{"compound": "CaRh2Si", "space_group": "Pnma, no. 62", "method": "r2SCAN", "magnetic moment [μB per atom]": 0.0}
{"compound": "NiMnSb2O6", "space_group": "C2/c, no. 15", "method": "r2SCAN+U", "enthalpy of formation [eV atom⁻¹]": -1.5}
{"compound": "SrCu2O2", "space_group": "I4_1/amd, no. 141", "method": "HSE06, of the electrons alone, at long wavelengths", "birefringence": 0.039, "real part of the refractive index": 2.171}
{"compound": "hafnium trisulfide", "space_group": "P2_1/m, no. 11", "method": "HSE06 with spin-orbit coupling where it matters, averaged at 300 K", "direction-averaged hole mass from HSE06 [m_e]": 0.87}
{"compound": "inverse spinel magnesium indium oxide", "space_group": "Imma, no. 74", "method": "harmonic phonons in HSE06 (as a correction to r2SCAN's)", "mean phonon wavenumber at the HSE06 level [1/cm]": 345, "E_ZPE from HSE06 phonons [meV atom⁻¹]": 64.2, "minimum phonon frequency over cell-doubling q-points from HSE06 (negative values denote imaginary frequencies) [1/cm]": 73, "highest HSE06 phonon frequency [1/cm]": 679, "HSE06-calculated single-axis √⟨u²⟩ of O at T = 0 K [Å]": 0.0533, "HSE06-calculated mean force constant of the oxygen sublattice [N/m]": 198}
{"compound": "CuGa3As2Te2", "space_group": "P-4m2, no. 115", "method": "r2SCAN", "a-axis lattice thermal conductivity at 300 K (r2SCAN, phonon BTE) [W/(m·K)]": 15.29, "lattice contribution to the thermal conductivity along b at 300 K (Boltzmann transport, r2SCAN meta-GGA) [W/(m·K)]": 15.29, "κL,c(300 K) from DFT (r2SCAN) + phonon BTE [W/(m·K)]": 9.42, "κ-weighted median phonon MFP (r2SCAN, BTE, 300 K) [nm]": 98.0, "κL (avg., isotopically pure, 300 K, r2SCAN-BTE) [W/(m·K)]": 13.69, "Γ_4ph/Γ_total of heat-carrying phonons at 300 K (r2SCAN, BTE) [%]": 11.8}
{"compound": "Cu2MgSiSe2S2", "space_group": "C2, no. 5", "method": "HSE06", "calculated energy gap [eV]": 2.5}
{"compound": "Cu3Mo2O8(OH)2", "space_group": "P-1, no. 2", "method": "r2SCAN+U", "bulk modulus B0 [GPa]": 40}
{"compound": "Li4Lu2O5", "space_group": "Cmmm, no. 65", "method": "r2SCAN", "average volume per atom [Å³/atom]": 12}
{"compound": "HfSnO4", "space_group": "P2/c, no. 13", "method": "HSE06", "calculated energy gap [eV]": 5.2}
{"compound": "defect chalcopyrite HgIn2Te4", "space_group": "I-4, no. 82", "method": "HSE06", "electron density-of-states effective mass (HSE06) [m_e]": 0.11, "HSE06 Fermi surface complexity factor for electrons": 0.9, "minimum eigenvalue of the electron effective mass tensor at the HSE06 level [m_e]": 0.10, "HSE06 electron effective mass along the heaviest direction [m_e]": 0.15, "minimum vertical separation between the two lowest conduction bands near the CBM (HSE06) [eV]": 0.75, "assured electron complexity factor (HSE06)": 0.9}
{"compound": "K2MnV2O7", "space_group": "P-42_1m, no. 113", "method": "HSE06, on the structure from r2SCAN+U, of the electrons alone, at long wavelengths", "birefringence": 0.158, "real part of the refractive index": 1.699}
{"compound": "Mg6IrTl2", "space_group": "P-62m, no. 189", "system": "(11-20) slab", "method": "r2SCAN", "γ_surf [J m-2]": 0.7}
{"compound": "YHf3Ir2", "space_group": "Fmm2, no. 42", "method": "r2SCAN", "intrinsic resistivity at 300 K [uOhm cm]": 88}
{"compound": "AgGe2Te3", "space_group": "Immm", "method": "r2SCAN+rVV10", "crystal density [g/cc]": 6.99, "formation energy with respect to competing phases [meV atom⁻¹]": 24, "cohesive energy [eV atom⁻¹]": 3.18, "total density of states (TDOS) at EF [per eV per atom]": 0.41}
{"compound": "AgZnGaTe3", "space_group": "Cm, no. 8", "method": "G0W0 with spin-orbit coupling", "calculated energy gap [eV]": 1.0}
{"compound": "Ba5Bi2O2", "space_group": "Ima2, no. 46", "method": "DD-RSH-CAM with spin-orbit coupling", "calculated energy by which the lowest direct gap exceeds the band gap with the DD-RSH-CAM functional [eV]": 0.06}
{"compound": "Li2TiAs2", "space_group": "P-3m1", "method": "G0W0@r2SCAN", "excited-electron lifetime at 2 eV from one-shot GW [fs]": 3.8, "electron inelastic mean free path λ at 2 eV in the G0W0 approximation [nm]": 0.9, "electron inelastic mean free path λ at 5 eV in the G0W0 approximation [nm]": 1.08, "G0W0 hole lifetime at 2 eV [fs]": 6.4, "hole IMFP at 2 eV (G0W0) [nm]": 2.4}
{"compound": "strontium metatantalate", "space_group": "Pnma, no. 62", "method": "r2SCANh", "low-frequency dielectric constant": 45, "experiment": "SrTa2O6 (phase not stated): static permittivity 110"}
{"compound": "HgCd2", "space_group": "I4/mmm, no. 139", "method": "r2SCAN", "Ep,mid/Ep,max of the three principal plasma energies": 1, "solar absorptance of a flat surface [%]": 19, "T_vis (daylight, 10 nm thick film) [%]": 15, "plasmonic FOM (−Re ε/Im ε) at 633 nm": 1.12, "optical reflectance for 633 nm light [%]": 76, "633 nm reflectivity contrast between light polarizations [points]": 14}
{"compound": "Ti10Ga3As3", "space_group": "P-62m", "system": "(10-12) surface", "method": "r2SCAN", "work function Φ [eV]": 4.1}
{"compound": "K3Pt4Cd4", "space_group": "I-43m, no. 217", "method": "phonons alone in r2SCAN, at 300 K", "electron mean free path λ at 300 K (r2SCAN) [nm]": 8.2}
{"compound": "ordered Mg0.6Hg0.4Se", "space_group": "I-4m2, no. 119", "method": "r2SCAN+rVV10", "calculated energy gap [eV]": 1.0}
{"compound": "YZrNi2", "space_group": "P2_1/m, no. 11", "method": "r2SCAN", "average volume per atom [Å³/atom]": 18}